Simulation summary

crystal; space group; system; lab value; functional; remark; net spin moment [Bohr magnetons per atom]
Ni3Zn; I4/mmm; -; -; DFT (PBEsol); -; 0.2
RaCrF6; R-3m; -; -; LAK; -; 0.2
BCo2Fe; Pnma; +1% biaxial strain in the (100) plane; -; DFT (r2SCAN); -; 1.4
FeGaRu2; Fm-3m; at 6 GPa; -; DFT (PBEsol); -; 0.8
CoInMn; I4mm; -; -; DFT (PBEsol); -; 1.6
Co3Ni; P-6m2; -0.5% biaxial strain in the (0001) plane; -; DFT (LDA); -; 1.3
Ba2MnP2O8; C2/m; +1.6% biaxial strain in the (001) plane, other dimensions held; -; DFT (PBEsol); -; 0.4
BiLiMn; P4/nmm; -; -; DFT (LDA); -; 0.0
NiO2Rb3; P4_2/mnm; spins alternating (001) planes; -; MS-B86bl; -; 0.0
Mn2Se6Ti; P-3m1; -; -; DFT (r2SCAN); -; 0.7
Al3Co4Ti; I4/mmm; at 9 GPa; -; DFT (PBEsol); -; 0.1
Hf2IrMn3; R-3m; spins parallel; -; DFT (PBEsol); -; 0.3
Ni5Sn; R32; spins alternating (10-10) planes; -; AM05; -; 0.0
Al5CoTi2; P4/mmm; -; -; TASK; doubtful: the run may have ended in a false, metastable or unconverged electronic or spin state; 0.2
Br2CuFeI2; P1; -; -; r²SCAN+rVV10; -; 0.0
Ba4O12Ru3Ti; R-3m; at 5 GPa; -; DFT (r2SCAN); -; 0.2
CrO3Si; Pmma; -; -; rev-vdW-DF2; not the ground state; 0.8
KO8Se2V; C2/m; on the lattice of KVS2O8; -; DFT (r2SCAN); -; 0.2
CoFeNi10Pd4; C2/m; -0.5% uniaxial strain along [010]; -; DFT (PBEsol); -; 0.7
CoPd3; R-3m; at 15 GPa; CoPd3 (phase not stated) at ambient pressure: saturation moment per atom = 0.84 μB; DFT (PBEsol); -; 0.7
MnIn2SnO6; R3; +1.5% biaxial strain in the (10-10) plane; -; DFT (r2SCAN); -; 0.5
Co3Ru; P-6m2; -; -; WC; -; 1.0
Co2NiSn2; Pmma; -; -; DFT (PBEsol); -; 0.1
Ba2LaRuO6; R-3; +1.6% uniaxial strain along [1-100]; -; WC; -; 0.3
ZrVS2Se2; P-6m2; on the lattice of MoVS2Se2; -; rMS-RPBEl; -; 0.2
CoPtPdCu; F-43m; -; -; DFT (PBEsol); -; 0.6
F2FeS6; P-1; spins alternating (001) planes; -; r²SCAN+rVV10; -; 0.0
AgF6Mn; R-3; -; -; DFT (PBEsol); -; 0.2
Pb2CdV6O18; R3m; -; -; DFT (r2SCAN); -; 0.0
Co4Fe3Pd; P-6m2; -; -; PBEsol+SOC; -; 1.8
As2CsS7V; C2; -; -; hybrid DFT (HSE06); -; 0.2
AlCr4CuSe8; F-43m; -1% uniaxial strain along [110]; -; hybrid DFT (HSE06); -; 0.9